## FCC Au grain boundary (Σ9, asymmetric tilt, axis [1-10], planes (771)/(-5-57))
RPBE results
remark: not checked against measurements; a lower structure may exist; may depend on the cell's size
work of separation: 0.90 J/m²